First-principles data

Compound; Symmetry; Case; Method; Remark; Result
wurtzite AlN; P63mc; vacancy of N next to interstitial H, charge -2, atom: Al with 3 N at 1.92 to 1.97 Å, 1.9 Å from the defect; r²SCAN; the vacancy's electrons may be shared out unevenly; "Al Bader charge q (ground state) 1.18 e; defect-induced change in the Bader charge on aluminum -1.22 e"
alpha-Al2O3; R-3c; Cl on O's site next to N on O's site, charge +2; r²SCAN; -; "net atomic charge from Bader analysis for one Al atom 1.9 Å from the center of the defect 2.47 e; net atomic charge from Bader analysis for one Al atom 2.3 Å from the center of the defect 2.50 e; net atomic charge from Bader analysis for one Al atom 2.4 Å from the center of the defect 2.50 e; net atomic charge from Bader analysis for one O atom 2.4 Å from the center of the defect -1.65 e; ⟨q_Bader⟩ over 3 O atoms at 2.5 Å from the defect centre -1.66 e; net atomic charge from Bader analysis for one Al atom 2.6 Å from the center of the defect 2.50 e"
bare NiAl (110) substrate; -; "surface Al atom (bonded to 6 Ni and 2 Al, and to C of the adsorbate; 0.2 Å above the adsorbate-free surface's top heavy atom) beside intact adsorbed CF3, coverage 1.08 per nm²"; r²SCAN on r²SCAN+rVV10 geometries; at best metastable, as a reacted form is lower; "ground-state q_Bader(Al) 1.79 e; Bader charge on core-ionised Al, counting the hole's positive charge 0.42 e"
ZrHfO4; Pc, monoclinic; Al_{Zr}–Al_{Hf}, polar orthorhombic phase, Hf and Zr in alternate (001) planes, charge -2, atom: Al with 6 O at 1.90 to 2.11 Å, part of the defect; r²SCAN; -; Al Bader charge q (ground state) 2.52 e
amorphous Al2O3 layer between (001)-oriented TiN electrodes; -; "Al atom (bonded to 3 O at 1.75 to 1.82 Å and 1 N at 1.89 Å; 2.1 Å into the amorphous Al2O3 from the electrode's outer plane) in a stack"; r²SCAN; "one small model of the interface; the stack has a lower, rebuilt form"; "q_Bader(Al) in the ground state 2.55 e; number of screening electrons drawn onto the core-hole atom in states within roughly 1 eV of the Fermi energy 0.06"
O(2×1)/Mo(110) with threefold-hollow adsorption at θ_O = 0.5; -; "Al atom (in AlCl2; bonded to 2 Cl, and to 2 O of the surface) of reacted AlCl3 (split into AlCl2 (on O) and Cl (on Mo)), coverage 0.89 per nm²"; r²SCAN on r²SCAN+rVV10 geometries; other products may be lower; "ground-state q_Bader(Al) 2.43 e; Bader charge on core-ionised Al, counting the hole's positive charge 2.70 e; ΔN_Bader of the adsorbate (core-hole state minus ground state, overestimates charge transfer) 0.46"
bare RuAl (110) substrate; -; "surface Al atom (bonded to 6 Ru and 4 Al, and to C of the adsorbate; level with the adsorbate-free surface's top heavy atom) beside reacted ZnMe2 (split into CH3Zn (on Ru) and CH3 (on Al and Ru)), coverage 1.00 per nm²"; r²SCAN on r²SCAN+rVV10 geometries; other products may be lower; "ground-state q_Bader(Al) 1.91 e; Bader charge on core-ionised Al, counting the hole's positive charge 0.51 e"
Si(100)-(2×1), with one OH and one H on each dimer, and every OH on the same side of the row; -; Al atom (bonded to H and 2 C, and to O of the surface) of intact adsorbed AlHMe2, coverage 0.85 per nm²; r²SCAN on r²SCAN+rVV10 geometries; -; "ground-state q_Bader(Al) 2.30 e; Bader charge on core-ionised Al, counting the hole's positive charge 2.37 e; ΔN_Bader of the adsorbate (core-hole state minus ground state, overestimates charge transfer) 0.17"
MoP; P-6m2; Al migration by the interstitial mechanism; r²SCAN; -; "net atomic charge of Al from Bader analysis, lowest-energy state 2.12 e; local magnetic moment on Al in the most stable configuration 0.0 Bohr magnetons; relaxation volume in the lowest-energy state 15.7 Å³; shortest Al-P distance in the lowest-energy state 2.15 Å; shortest Al-Mo distance in the lowest-energy state 2.51 Å"
α-cristobalite SiO2 (101) with silanol number α_OH = 4.9 nm⁻² (single silanols); -; "Al atom (in C3H9AlNO; bonded to O and N, and to 2 O of the surface) of the adsorbed product of the step O-AlMe(OiPr)* + NH3 → O-Al(NH2)(OiPr)* + CH4 (earlier: AlMe2(OiPr) monomer binds at O-H and loses Me as CH4), coverage 0.61 per nm²"; r²SCAN on r²SCAN+rVV10 geometries; the product may have lower forms; "ground-state q_Bader(Al) 2.46 e; Bader charge on core-ionised Al, counting the hole's positive charge 2.90 e; ΔN_Bader of the adsorbate (core-hole state minus ground state, overestimates charge transfer) 0.26"
TiN; Fm-3m, cubic; Al_{i} migration; r²SCAN; -; "net Bader charge of the Al atom in the transition state 2.39 e; m_Al at the TS 0.0 Bohr magnetons; relaxation volume at the saddle point 20.5 Å³; minimum Al-N distance at the transition state 1.75 Å; minimum Al-Ti distance at the transition state 2.11 Å"
Mo2N; I4_1/amd, tetragonal; Al_{N} center; r²SCAN; -; "QTAIM atomic charge q(Al) 1.18 e; μ(Al) 0.0 Bohr magnetons; relaxation volume ΔV_rel 14.0 Å³; minimum Al-Mo distance 2.30 Å; minimum Al-N distance 2.83 Å"
Al_W in a-Ta40W35Si25; -; mean over sites; r²SCAN; a learned potential made the glass; "electrons lost by Al according to Bader charge analysis 1.27 e; V_Bader(Al) 8.6 Å³; Al magmom 0.0 Bohr magnetons; d_min(Al–X), X = any neighbouring atom 2.49 Å"
ZnGaInO4; P2/m, monoclinic; Mg_{Zn}–Al_{Ga}, Ga and Zn ordered in rows, charge 0, atom: Al with 5 O at 1.80 to 2.08 Å, part of the defect; r²SCAN; -; Al Bader charge q (ground state) 2.50 e
TiSi2; Fddd, orthorhombic; Al_{Ti} center; r²SCAN; -; "QTAIM atomic charge q(Al) 1.80 e; μ(Al) 0.0 Bohr magnetons; relaxation volume ΔV_rel 1.5 Å³; minimum Al-Si distance 2.60 Å; minimum Al-Ti distance 3.18 Å"
bare Al(111); -; "surface Al atom (bonded to 9 Al, and to Si of the adsorbate; 0.2 Å above the adsorbate-free surface's top heavy atom) beside reacted SiCl4 (split into Cl3Si (on Al) and Cl (on Al)), coverage 0.91 per nm²"; r²SCAN on r²SCAN+rVV10 geometries; other products may be lower; "ground-state q_Bader(Al) 0.55 e; Bader charge on core-ionised Al, counting the hole's positive charge -0.98 e"
amorphous HfO2 between Ti3AlC(001) electrodes; -; "Al atom (bonded to 2 O at 1.82 to 1.84 Å and 4 Ti at 2.77 to 2.87 Å; in the electrode's outer plane) in a stack"; r²SCAN; "one small model of the interface; the stack's own moments are left out"; q_Bader(Al) in the ground state 0.53 e
ZrB2; P6/mmm, hexagonal; vacancy-mediated aluminum diffusion, on Zr's site, paired with a vacancy of Zr; r²SCAN; -; "net atomic charge of Al from Bader analysis, lowest-energy state 2.28 e; local magnetic moment on Al in the most stable configuration 0.0 Bohr magnetons; relaxation volume in the lowest-energy state -8.3 Å³; shortest Al-B distance in the lowest-energy state 2.41 Å"
HfN; Fm-3m, cubic; Al_{N} center; r²SCAN; -; "QTAIM atomic charge q(Al) -0.72 e; μ(Al) 0.0 Bohr magnetons; relaxation volume ΔV_rel 14.9 Å³; minimum Al-Hf distance 2.41 Å"
an extra Al atom in organosilicate glass (SiCOH) with CH2 as a quarter of its bridges; -; charge 0, mean over cells; r²SCAN; the glass is a bond-switching model; "Bader charge of Al at the start of migration 1.63 e; net spin moment at the start of migration 1 Bohr magnetons; shortest interatomic distance to Al in the initial state of migration 1.61 Å; host strain energy at the start of the migration path 4.91 eV"
Al on Ni's site in amorphous Ni50Ta50; -; mean over sites; r²SCAN; a learned potential made the glass; "electrons lost by Al according to Bader charge analysis 1.44 e; V_Bader(Al) 7.4 Å³; Al magmom 0.0 Bohr magnetons; d_min(Al–X), X = any neighbouring atom 2.33 Å"
bare Ru(0001); -; Al atom (bonded to 3 Cl, and to 3 Ru of the surface) of intact adsorbed AlCl3, coverage 0.99 per nm²; r²SCAN on r²SCAN+rVV10 geometries; at best metastable, as a reacted form is lower; "ground-state q_Bader(Al) 2.19 e; Bader charge on core-ionised Al, counting the hole's positive charge 1.64 e; ΔN_Bader of the adsorbate (core-hole state minus ground state, overestimates charge transfer) 1.30"
gaseous chlorodimethylaluminium dimer ([AlMe2Cl]2); -; "Al atom (bonded to 2 C and 2 Cl; one of 2 alike), isolated molecule"; r²SCAN on r²SCAN+rVV10 geometries; -; "ground-state q_Bader(Al) 2.29 e; Bader charge on core-ionised Al, counting the hole's positive charge 2.33 e"